Computed values

amorphous SiO$_{2}$ network averaging 1/6 OH group per Si atom (model stoichiometry Si$_{36}$O$_{75}$H$_{6}$), one Cl2 molecule, at one cell's lowest site, centred 2.83 Å from the nearest atom of the undisturbed glass, closest contact Cl to O 2.58 Å by r2SCAN+rVV10 (remark: not checked against measurements; the glass is a bond-switching model) => energy of solution from the gas phase (negative if energetically favourable) -0.45 eV, solution-energy zero-point correction ΔE$_{ZPE}$ 0.03 eV
MoSi$_{2}$ in I4/mmm, No. 139, osmium substituting for molybdenum (OsMo), rich limits set by the pure elements or spontaneous vacancies, ignoring other compounds by DFT (r2SCAN) (remark: not checked against measurements; may not be converged with the cell's size) => dissolution energy of Os from bulk Os (Mo-rich) 0.83 eV, dissolution energy of Os from bulk Os (Si-rich) -0.58 eV